{"formula": "AlSc2Y3N6", "sg": "Cm, #8", "xc": "DFT (r2SCAN)", "average electron effective mass [m_0]": 0.25}
{"formula": "Sn3S2Se", "sg": "C2/m, #12", "xc": "rev-vdW-DF2", "remark": "doubtful: the gap is so narrow that the bands may be inverted", "average electron effective mass [m_0]": 0.23}
{"formula": "Cd2ZnSeTe2", "sg": "P3m1", "case": "+0.75% biaxial strain in the (0001) plane", "xc": "DFT-PBEsol", "average electron effective mass [m_0]": 0.05}
{"formula": "diindium pentatelluride (In2Te5)", "sg": "I4/m, #87", "xc": "DFT-PBEsol", "average electron effective mass [m_0]": 0.30}
{"formula": "AlBN2", "sg": "R3m, #160", "case": "(0001) in-plane biaxial strain of +1%", "xc": "DFT-PBEsol", "average electron effective mass [m_0]": 0.42}
{"formula": "Fe2SrP4O14", "sg": "P-1, #2", "case": "(001) in-plane biaxial strain of -1.5%", "xc": "DFT-PBEsol", "remark": "not the ground state; doubtful", "average electron effective mass [m_0]": 6.53}
{"formula": "anhydrous lithium hydroxide (LiOH)", "sg": "P4/nmm, #129", "case": "(001) in-plane biaxial strain of -1%", "xc": "DFT (LDA)", "average electron effective mass [m_0]": 0.68}
{"formula": "Al4AsSb3", "sg": "I-42m, #121", "case": "(001) in-plane biaxial strain of +1.2%", "xc": "PBE+D3(BJ)", "average electron effective mass [m_0]": 0.17}
{"formula": "InScO3", "sg": "Cc, #9", "case": "at the lattice parameters of ScBiO3", "xc": "DFT (LDA)", "average electron effective mass [m_0]": 0.35}
{"formula": "MoSeTe", "case": "two-dimensional (2D) nanosheet, in-plane εxx = εyy = +3.6%", "xc": "DFT-PBE", "average electron effective mass [m_0]": 0.50}
{"formula": "stannous iodide (SnI2)", "case": "two-dimensional (2D) nanosheet", "xc": "MS2", "average electron effective mass [m_0]": 0.28}
{"formula": "HfTi3O8", "sg": "C2/m", "xc": "GLLB-SC", "remark": "doubtful", "average electron effective mass [m_0]": 1.24}
{"formula": "monoclinic gallium sesquiselenide", "xc": "DFT-PBE", "average electron effective mass [m_0]": 0.14}
{"formula": "MgGe2ZrO5", "sg": "P3m1", "xc": "r²SCAN+rVV10", "average electron effective mass [m_0]": 0.68}
{"formula": "Bi3SbSe3Te3", "sg": "Pm, #6", "xc": "PBE+D3(BJ)", "average electron effective mass [m_0]": 0.11}
{"formula": "Ga5AlAs6", "sg": "Cm", "case": "+1% biaxial strain in the (001) plane, other dimensions held", "xc": "DFT (r2SCAN)", "average electron effective mass [m_0]": 0.06}
{"formula": "SrCaZr2O6", "sg": "P4/mmm", "xc": "LAK", "average electron effective mass [m_0]": 0.54}
{"formula": "ScGa2PO7", "sg": "Cm", "case": "+0.75% uniaxial strain along [010]", "xc": "DFT (LDA)", "average electron effective mass [m_0]": 0.47}
{"formula": "KBBF (Be2KBO3F2)", "sg": "R32, #155", "case": "(0001) in-plane biaxial strain of -2.25%", "xc": "DFT (LDA)", "average electron effective mass [m_0]": 0.59}
{"formula": "WMo3Se8", "sg": "Imm2, #44", "xc": "DFT (LDA)", "remark": "doubtful", "average electron effective mass [m_0]": 0.61}
{"formula": "indium(II) selenide (InSe)", "case": "two-dimensional (2D) nanosheet, in-plane εxx = εyy = +1.5%", "xc": "DFT-PBE", "average electron effective mass [m_0]": 0.17}
{"formula": "Sc5AlN6", "sg": "C2/m", "case": "+0.5% uniaxial strain along [100]", "xc": "DFT-PBE", "remark": "doubtful: the gap is so narrow that the bands may be inverted", "average electron effective mass [m_0]": 0.26}
{"formula": "zinc-blende indium monophosphide", "xc": "revPBE", "average electron effective mass [m_0]": 0.04, "experiment": "electron mass 0.077 m_e (zincblende, 300 K)"}
{"formula": "CdPbS2", "sg": "R3m, #160", "case": "2 GPa", "xc": "DFT-PBE", "average electron effective mass [m_0]": 0.70}
{"formula": "MgSr2BaGe2O8", "sg": "P-3m1, #164", "xc": "GLLB-SC", "average electron effective mass [m_0]": 0.46}
{"formula": "Ga3In2AlN6", "sg": "Cm, #8", "case": "uniaxial [100] strain of +0.5%", "xc": "DFT-PBE", "average electron effective mass [m_0]": 0.12}
{"formula": "Mo2SSe3", "sg": "Imm2, #44", "case": "(010) in-plane biaxial strain of -1%", "xc": "DFT (LDA)", "remark": "doubtful", "average electron effective mass [m_0]": 0.49}
{"formula": "Ga6PAs5", "sg": "P3m1", "xc": "DFT-PBEsol", "average electron effective mass [m_0]": 0.07}
{"formula": "titanium(IV) oxide (TiO2)", "sg": "P6_222, #180", "case": "(10-10) in-plane biaxial strain of +1%", "xc": "GFN1-xTB (tight binding)", "average electron effective mass [m_0]": 2.08, "experiment": "unstrained TiO2 (anatase, I41/amd): electron mass 1 m_e (smallest effective mass, slightly oxygen-deficient)"}
{"formula": "HfSiO4", "sg": "F-43m", "case": "+1% biaxial strain in the (111) plane", "xc": "DFT-PBE", "average electron effective mass [m_0]": 0.65}
{"formula": "K2PbO3", "sg": "Cmcm", "xc": "DFT-PBE", "average electron effective mass [m_0]": 0.48}
{"formula": "PtTe2", "case": "sheet, +1.5% uniaxial strain along a shortest lattice vector", "xc": "DFT (r2SCAN)", "remark": "doubtful", "average electron effective mass [m_0]": 0.39}